Calculated properties

Ta2Nb4As3P3 [Cm]; GGA-PBEsol; electronic density of states near the Fermi level (within about 0.4 eV): 0.247 states/eV per atom